Computed values

Task: estimate the r²SCAN result for NiPt3Te4 (Fmmm) (+3% biaxial strain in the (001) plane).
Answer: longest Ni bond length in the first coordination shell 2.530 Å and strain along the (001) plane normal -2.325 %